transition-state theory on optB88-vdW//r²SCAN+rVV10 predicts that the reaction AlMe3 → AlCH3* + CH3* + CH3* (in which further bonds part too; AlMe3 = trimethylaluminium) on clean ruthenium (0001) surface (1.01 nm² supercell, gas pressure 10 Pa) (remark: r2SCAN+rVV10 missed its lab check on sticking probabilities; an upper limit; no saddle was found) has a log10 of the reactive sticking probability at 250 °C of 0.0.

rev-vdW-DF2 predicts that the reaction Pt(CH3)2(CO)2(g) + 1/2 Si2H6(g) → PtSi(s) + 2 CO(g) + 3/2 H2(g) + 2 CH3(g) (remark: this method missed its lab check, putting depositions too far uphill) has an electronic reaction energy ΔE_r of 2.58 eV, a reaction free energy at 200 °C with each gas at 1 bar of -0.24 eV, a reaction free energy at 300 °C with each gas at 1 bar of -0.74 eV and a reaction free energy at 400 °C with each gas at 1 bar of -1.25 eV.